BaAg₄Sb₂ (P4₂/mnm), (100) facet, 12.7 Å film by vdW-DF2 (remark: doubtful: it includes the strain energy of another functional's geometry) -> surface energy per unit area 0.60 J/m^2
Nb₄Rh (R3̄m), (112̄0) facet, 9.1 Å film by PBEsol -> surface energy per unit area 2.41 J/m^2
Ru2CoAg (P3m1), (11-20) surface, 6.7 Å film by PBEsol -> surface energy per unit area 2.58 J/m^2
Mg₂GeSiN₄ (Pmn2₁), (010) facet, 11.4 Å film by PBEsol -> surface energy per unit area 1.46 J/m^2
TiNiAl6 (C2/m), (010) surface, 9.8 Å film by LDA (remark: doubtful: it includes the strain energy of another functional's geometry) -> surface energy per unit area 1.60 J/m^2
BaPtPdIn₂ (P4/nmm), (100) facet, 7.1 Å film by PBEsol (remark: doubtful: the cells may differ in a second way, such as a distortion that only some of them made, so their differences needn't come from the stated change) -> surface energy per unit area 0.82 J/m^2
Y₄BiTe₃ (I4/mmm), (100) facet, 12.2 Å film by MACE-MPA-0 (machine-learned potential) -> surface energy per unit area 0.29 J/m^2
Sc₃S₂ (R3̄m), (112̄0) facet, 3.6 Å film by r2SCAN -> surface energy per unit area 1.23 J/m^2
FePt₃Ni₄ (Immm), (010) facet, 9.4 Å film by EAM (force field) -> surface energy per unit area 2.45 J/m^2
CoPt₃Ni₂ (C2/m), (010) facet, 8.0 Å film by r2SCAN (remark: doubtful: it includes the strain energy of another functional's geometry) -> surface energy per unit area 2.15 J/m^2
Ag₂SnS₂Se (Cmc2₁), (100) facet, 18.3 Å film by vdW-DF3-opt1 (remark: doubtful: it includes the strain energy of another functional's geometry) -> surface energy per unit area 0.29 J/m^2
NaIrS₂ (P3̄m1), (112̄0) facet, 5.4 Å film by PBEsol -> surface energy per unit area 1.21 J/m^2
Ni₅Al (P6̄2m), (101̄0) facet, 3.7 Å film by HSE06 (remark: doubtful: it includes the strain energy of another functional's geometry) -> surface energy per unit area 1.76 J/m^2
IrGa₂ (P6̄2m), (101̄0) facet, 12.3 Å film by PBEsol -> surface energy per unit area 1.48 J/m^2
YScAg₄ (P4/mmm), (110) facet, 10.1 Å film by PBEsol -> surface energy per unit area 1.14 J/m^2
ZrTaC2 (C2/m), (010) surface, 4.8 Å film by BLYP (remark: doubtful: it includes the strain energy of another functional's geometry) -> surface energy per unit area 2.93 J/m^2
LaCN2F (Cmcm), (100) surface, 3.8 Å film by PBEsol -> surface energy per unit area 0.42 J/m^2
Cu₂P (P4/nmm), (101) facet, 12.2 Å film by vdW-DF-C09 (remark: doubtful: it includes the strain energy of another functional's geometry) -> surface energy per unit area 1.38 J/m^2
Co₈Pt₃ (C2/m), (100) facet, 3.9 Å film by MEAM (force field) -> surface energy per unit area 2.44 J/m^2
TiMoC (R3m), (112̄0) facet, 4.5 Å film by r2SCAN+SOC -> surface energy per unit area 3.18 J/m^2
Pd5S2 (C2/c), (001) surface, 5.3 Å film by HSE06 (remark: doubtful: it includes the strain energy of another functional's geometry) -> surface energy per unit area 0.65 J/m^2
BiRhO3 (Pnma), (001) surface, 10.6 Å film by mBEEF (remark: doubtful: it includes the strain energy of another functional's geometry) -> surface energy per unit area 0.90 J/m^2
AuIn₂SnBi (P3m1), (112̄0) facet, 9.0 Å film by PBEsol -> surface energy per unit area 0.56 J/m^2
SrGeN2 (P21/c), (001) surface, 7.9 Å film by LDA (remark: doubtful: it includes the strain energy of another functional's geometry) -> surface energy per unit area 1.32 J/m^2
CrN (P6₃/mmc), (112̄0) facet, 6.6 Å film by PET-OMat-S (machine-learned potential) -> surface energy per unit area 2.31 J/m^2
CsRb₄Br₅ (Immm), (100) facet, 9.8 Å film by LDA (remark: doubtful: it includes the strain energy of another functional's geometry) -> surface energy per unit area 0.25 J/m^2
PdSeI2 (P-1), (010) surface, 12.7 Å film by r2SCAN (remark: doubtful: it includes the strain energy of another functional's geometry) -> surface energy per unit area 0.40 J/m^2
MnCoNi₂ (I4/mmm), (100) facet, 5.2 Å film by MEAM (force field) -> surface energy per unit area 1.89 J/m^2
Cd4HgSe2Te3 (R3m), (010) surface, 9.0 Å film by PET-OMat-S (machine-learned potential) -> surface energy per unit area 0.17 J/m^2
CaYPt₂ (Fm3̄m), (110) facet, 9.7 Å film by HSEsol (remark: doubtful: it includes the strain energy of another functional's geometry) -> surface energy per unit area 1.01 J/m^2
Sn₂Se₃ (Pnma), (001) facet, 14.3 Å film by MS1 (remark: doubtful: it includes the strain energy of another functional's geometry) -> surface energy per unit area 0.04 J/m^2
RbCrVCl₆ (P312), (112̄0) facet, 12.4 Å film by PBEsol -> surface energy per unit area 0.30 J/m^2